Calculated properties

- Sn monomer on Ni(100): RPBE closest Ni separation at the diffusion saddle point (lowest-barrier hop) 2.49 Å, h_TS of the easiest hop (zero at the clean surface's outermost atom) 2.10 Å, Bader charge at the transition state of the lowest-barrier hop 0.41 e, abs(μ_spin) on the adatom (Hirshfeld, easiest-hop saddle) 0.14 Bohr magnetons